Simulation summary

| Crystal | Space group | Case | Method | Remark | Result |
|---|---|---|---|---|---|
| orthorhombic PdF4 | Fdd2, orthorhombic | (100) face, 13.8 Å thick film | HISS | - | CBM depth below vacuum 8.6 eV |
| monoclinic In5S7 | C2/m, monoclinic | neutral sulfur vacancy (site 1 of 4), 36-atom supercell | SOGGA | - | density of electronic states g(E) within roughly 0.4 eV on either side of the Fermi level 0.170 states/eV per atom |
| monoclinic Co2Pt3Ni4 | C2/m, monoclinic | neutral cobalt-on-platinum antisite defect (next to 4 Co, 6 Ni and 2 Pt), 36-atom supercell | DFT-PBEsol | - | density of electronic states g(E) within roughly 0.4 eV on either side of the Fermi level 1.200 states/eV per atom; spin polarization around the Fermi energy -54.85 %; total spin moment ms of the cell 31.41 μB; highest spin magnetic moment among all atomic sites 1.874 μB |
| monoclinic LaSeO3F | P2_1/m, monoclinic | - | DFT-PBEsol | - | V/N 19 Å3/atom |
| monoclinic MgHgTe2 | C2/c, monoclinic | - | PET-MAD-S 1.6 (machine-learned potential) | - | B0 16 GPa |
| tetragonal CrCuAl | P4/nmm, tetragonal | - | WC | - | density of electronic states g(E) within roughly 0.4 eV on either side of the Fermi level 0.470 states/eV per atom |
| tetragonal Ba3O2 | I4_1md, tetragonal | (110) face, 5.5 Å thick film | TM | - | WF 2.3 eV |
| hexagonal TiMo2GaC2 | P6_3/mmc, hexagonal | - | SG4 | - | density of electronic states g(E) within roughly 0.4 eV on either side of the Fermi level 0.441 states/eV per atom |
| V10Co | C2/m | (110) surface, 7.7 Å film | DFT (LDA) | - | WF 4.2 eV |
| Ni4AuS8 | F-43m | neutral Au-on-Ni antisite, 26-atom cell | DFT-r2SCAN | - | density of electronic states g(E) within roughly 0.4 eV on either side of the Fermi level 0.534 states/eV per atom |
| MnCu2Ga | Fm-3m | - | DFT-PBEsol | without LO-TO splitting | ω_max(Γ) 236 cm⁻¹ |
| tetragonal Cu2Ge | P4/nmm, tetragonal | neutral germanium self-interstitial, 24-atom supercell | DFT-HSE06 | - | density of electronic states g(E) within roughly 0.4 eV on either side of the Fermi level 0.234 states/eV per atom |
| monoclinic SnGeSi4C4 | Cm, monoclinic | - | PET-MAD-S 1.6 (machine-learned potential) | - | Hill shear modulus 120.0 GPa; E_Hill 289.3 GPa; highest Γ-point phonon frequency of the simulation cell 823.2 cm⁻¹; SnGeSi8–SnGeC8 mixing energy (Cm endmembers as reference) -344.7 meV per atom; Hill-averaged Poisson ratio 0.205; HV (empirical estimate) 18.12 GPa |
| Heusler MnCo2Si | Fm-3m | Ga substituting for Si, 1 in 8 | HSEsol | - | density of electronic states g(E) within roughly 0.4 eV on either side of the Fermi level 0.321 states/eV per atom; spin polarization around the Fermi energy 15.35 %; total spin moment ms of the cell 39.98 μB; highest spin magnetic moment among all atomic sites 3.459 μB |
| trigonal RbScHgBr6 | P312, trigonal | (11-20) face, 14.1 Å thick film | DFT-r2SCAN | - | calculated min. direct gap 2.733 eV |
| orthorhombic W3ReS4Se4 | Pmm2, orthorhombic | neutral selenium-on-tungsten antisite defect (site 1 of 3), 24-atom supercell | vdW-DF-C09 | doubtful: the smearing may have much effect on the result | total spin moment ms of the cell 0.001 μB; highest spin magnetic moment among all atomic sites 0.000 μB |
| 4H hexagonal Ag | - | - | HSE03 | - | density of electronic states g(E) within roughly 0.4 eV on either side of the Fermi level 0.247 states/eV per atom |
| tetragonal Mg4AlSn | P4/mmm, tetragonal | (101) face, 11.6 Å thick film | PET-MAD-S 1.6 (machine-learned potential) | - | specific surface energy 0.6 J m⁻² |
| triclinic Pb6SSe4Te | P1, triclinic | neutral lead self-interstitial, 36-atom supercell | DFT-r2SCAN | - | maximum change in position of a host atom 1.304 Å |
| tetragonal Pd12AgSn3 | P4/mmm, tetragonal | neutral palladium vacancy (site 5 of 5), 32-atom supercell | DFT-r2SCAN | - | density of electronic states g(E) within roughly 0.4 eV on either side of the Fermi level 0.619 states/eV per atom |
| triclinic Ga4Al3AsSb6 | P1, triclinic | neutral arsenic-on-aluminum antisite defect (site 1 of 3), 42-atom supercell | DFT-r2SCAN | doubtful | total spin moment ms of the cell 0.222 μB; highest spin magnetic moment among all atomic sites 0.029 μB |
| rhombohedral HfZrTi2N4 | R-3m, rhombohedral | hafnium-site niobium, 1 out of 4 | DFT-HSE06 | doubtful: it includes the strain energy of another functional's geometry | substitution energy 1.2 eV |
| monoclinic Sr3Mg2Zn7 | C2/m, monoclinic | (100) face, 9.3 Å thick film | DFT-r2SCAN | - | mean nearest-neighbor separation 2.809 Å; film thickness measured between the outermost atomic centers 8.175 Å; separation of the closest pair of atoms 2.613 Å |
| HfGeSe | P4/nmm | (100) surface, 14.7 Å film | DFT-r2SCAN | - | calculated bandgap 0.0 eV |